{"compound": "zinc-blende gallium monoarsenide", "space_group": "F-43m, No. 216", "system": "Vac_As-S_As associate, spin state with total moment 0 μB for defect charge +2 and 1 μB for defect charge +1", "method": "HISS", "remark": "one charge is never the lowest (negative U); the pair isn't bound at some charges; one vibration describes it poorly; such barriers missed their lab check, and real ones can be far lower", "Marcus barrier for conduction-band electron capture by the +2 charge state [eV]": 0.05, "classical barrier for hole capture at charge state +1 (configuration-coordinate diagram) [eV]": 0.08, "Marcus barrier for valence-band hole capture by the +1 charge state [eV]": 0.02}
{"compound": "beta-Ga2O3", "space_group": "C2/m", "system": "Re on Ga's site, on the Ga site with 6 O neighbours at a mean 2.00 Å, net spin 0 μB at charge +4 and 1 μB at charge +3, in a metastable form at charge +4", "method": "DFT-r2SCAN", "remark": "one charge would lose its carrier to a band; such barriers missed their lab check, and real ones can be far lower", "Marcus barrier for conduction-band electron capture by the +4 charge state [eV]": 1.48}